First-principles data

r2SCAN+rVV10 predicts that Ag2SnSe2S (Cmc21) has a m*_DOS,e of 0.08 m_0, a hole density-of-states effective mass of 2.05 m_0, a minimum interband spacing to the next-higher band over near-edge electron states of 1.12 eV, an electron effective mass in the lightest direction of 0.06 m_0, a m*e along the heaviest axis of 0.12 m_0 and a magnitude of the exchange splitting of the conduction band edge of 0.00 eV.
a calculation of effective masses (r2SCAN on HSE06's structure, without spin-orbit coupling) gives Mg₃MoO₆ (R3) a m*_DOS,e of 6.53 m_0, a hole density-of-states effective mass of 5.26 m_0, an avg. mh* of 3.57 m_0, a minimum interband spacing to the next-higher band over near-edge electron states of 0.18 eV, an electron effective mass in the lightest direction of 2.20 m_0 and a m*e along the heaviest axis of 9.05 m_0.
a calculation of effective masses (r2SCAN on HSE06's structure, without spin-orbit coupling) predicts that Zr₃GeO₈ (I4̄2m) has a m*_DOS,e of 2.72 m_0, a hole density-of-states effective mass of 4.14 m_0, an avg. mh* of 2.62 m_0, a minimum interband spacing to the next-higher band over near-edge electron states of 0.00 eV, an electron effective mass in the lightest direction of 1.13 m_0 and a m*e along the heaviest axis of 3.84 m_0.
r2SCAN+rVV10 predicts that KSnO2 (P21/c) has a m*_DOS,e of 0.93 m_0, a hole density-of-states effective mass of 3.30 m_0, a minimum interband spacing to the next-higher band over near-edge electron states of 0.13 eV, an electron effective mass in the lightest direction of 0.68 m_0, a m*e along the heaviest axis of 1.76 m_0 and a magnitude of the exchange splitting of the conduction band edge of 0.00 eV.
r2SCAN+rVV10 gives Bi2Sn3Te6 (R-3m) a m*_DOS,e of 0.65 m_0, a hole density-of-states effective mass of 0.33 m_0, a minimum interband spacing to the next-higher band over near-edge electron states of 0.07 eV, an electron effective mass in the lightest direction of 0.19 m_0, a m*e along the heaviest axis of 0.75 m_0 and a magnitude of the exchange splitting of the conduction band edge of 0.00 eV.
r2SCAN, without spin-orbit coupling, at 300 K predicts that AlAsO₄ (I4̄) has a m*_DOS,e of 0.56 m_0 and a hole density-of-states effective mass of 27.59 m_0.
r²SCAN predicts that Y₃Al₅O₁₂ garnet has a m*_DOS,e of 1.10 m_0, a hole density-of-states effective mass of 5.41 m_0, a minimum interband spacing to the next-higher band over near-edge electron states of 0.24 eV, an electron effective mass in the lightest direction of 1.13 m_0, a m*e along the heaviest axis of 1.13 m_0 and a magnitude of the exchange splitting of the conduction band edge of 0.00 eV.
a calculation of effective masses (r2SCAN on HSE06's structure, without spin-orbit coupling) predicts that MoSb₁₄O₂₄ (P1) has a m*_DOS,e of 5.01 m_0, a hole density-of-states effective mass of 12.56 m_0, an avg. mh* of 39.87 m_0, a minimum interband spacing to the next-higher band over near-edge electron states of 0.03 eV, an electron effective mass in the lightest direction of 2.62 m_0 and a m*e along the heaviest axis of 8.41 m_0.
r²SCAN predicts that CsBr3 (Pnma) has a m*_DOS,e of 12.63 m_0, a hole density-of-states effective mass of 6.76 m_0, a minimum interband spacing to the next-higher band over near-edge electron states of 0.00 eV, an electron effective mass in the lightest direction of 8.13 m_0, a m*e along the heaviest axis of 40.56 m_0 and a magnitude of the exchange splitting of the conduction band edge of 0.00 eV.
a calculation of effective masses (r2SCAN on HSE06's structure, without spin-orbit coupling) gives MgZn3Te4 (I-42m) a m*_DOS,e of 0.14 m_0, a hole density-of-states effective mass of 1.89 m_0, an avg. mh* of 0.62 m_0, a minimum interband spacing to the next-higher band over near-edge electron states of 0.82 eV, an electron effective mass in the lightest direction of 0.15 m_0 and a m*e along the heaviest axis of 0.16 m_0.
a calculation of effective masses (r2SCAN on HSE06's structure, without spin-orbit coupling) gives GaAl₃N₄ (Pm) a m*_DOS,e of 0.29 m_0, a hole density-of-states effective mass of 2.66 m_0, an avg. mh* of 1.68 m_0, a minimum interband spacing to the next-higher band over near-edge electron states of 1.93 eV, an electron effective mass in the lightest direction of 0.29 m_0 and a m*e along the heaviest axis of 0.31 m_0.
a calculation of effective masses (r2SCAN on HSE06's structure, without spin-orbit coupling) gives TaSbO₄ (Pnna) a m*_DOS,e of 3.53 m_0, a hole density-of-states effective mass of 5.34 m_0, an avg. mh* of 3.06 m_0, a minimum interband spacing to the next-higher band over near-edge electron states of 0.00 eV, an electron effective mass in the lightest direction of 1.18 m_0 and a m*e along the heaviest axis of 1.92 m_0.
a calculation of effective masses (r2SCAN on HSE06's structure, without spin-orbit coupling) gives Ba₇W₄O₁₉ (C2/m) a m*_DOS,e of 2.78 m_0, a hole density-of-states effective mass of 12.06 m_0, an avg. mh* of 10.68 m_0, a minimum interband spacing to the next-higher band over near-edge electron states of 0.02 eV, an electron effective mass in the lightest direction of 0.58 m_0 and a m*e along the heaviest axis of 13.38 m_0.
r²SCAN gives YRhO₃ (Pnma) a m*_DOS,e of 6.32 m_0, a hole density-of-states effective mass of 2.57 m_0, a minimum interband spacing to the next-higher band over near-edge electron states of 0.00 eV, an electron effective mass in the lightest direction of 1.90 m_0, a magnitude of the exchange splitting of the conduction band edge of 0.00 eV and a vertical energy gap from the conduction band edge to the next band up of 0.02 eV.
r2SCAN+rVV10 gives AgZn₂InTe₄ (I4̄2m) a m*_DOS,e of 0.10 m_0, a hole density-of-states effective mass of 1.08 m_0, a minimum interband spacing to the next-higher band over near-edge electron states of 1.19 eV, an electron effective mass in the lightest direction of 0.10 m_0, a m*e along the heaviest axis of 0.11 m_0 and a magnitude of the exchange splitting of the conduction band edge of 0.00 eV.
r²SCAN gives MgAl2GeN4 (I-42m) a m*_DOS,e of 0.34 m_0, a hole density-of-states effective mass of 6.29 m_0, a minimum interband spacing to the next-higher band over near-edge electron states of 0.12 eV, an electron effective mass in the lightest direction of 0.29 m_0, a m*e along the heaviest axis of 0.50 m_0 and a magnitude of the exchange splitting of the conduction band edge of 0.00 eV.